Calculated properties

According to MACE-MPA-0 (machine-learned potential), Tl2Ba2CuO6 (I4/mmm) (+1.5% biaxial strain in the (100) plane) has a strain-induced change in total energy of 2.962 meV atom⁻¹ and a mean in-plane stress σ∥ (positive = tensile) of 1.876 GPa.
At the MACE-MPA-0 (machine-learned potential) level, Ba₂ZrTaO₆ (P4/mmm) (-2% [100] uniaxial strain) shows a strain-induced change in total energy of 4.725 meV atom⁻¹ and a uniaxial stress (tension positive) of -5.271 GPa.
At the PET-MAD-S 1.6 (machine-learned potential) level, InVC2 (P3m1) (+1% uniaxial strain along [0001]) shows a strain-induced change in total energy of 0.673 meV atom⁻¹ and a uniaxial stress (tension positive) of 1.626 GPa.
At the MACE-MPA-0 (machine-learned potential) level, Rb₆ClBr₅ (C2/m) (+1% (100) biaxial strain, out-of-plane dimension fixed) shows a strain-induced change in total energy of 0.877 meV atom⁻¹ and a mean in-plane stress σ∥ (positive = tensile) of 0.380 GPa.